DFT results

We ran r2SCAN+rVV10 on SiH3(NMe2) adsorbed on amorphous Si3N4 with 4.3 F and 4.3 NH per nm² (coverage 0.86 per nm², intact) (remark: one small patch, and a learned potential made the glass; the surface is metastable, as it has a lower form) and found that its shortest H···N hydrogen-bond distance (surface N-H donor) is 2.00 angstrom, its largest change in C-N bond length on adsorption is 0.015 angstrom and its largest change in Si-N bond length on adsorption is 0.013 angstrom.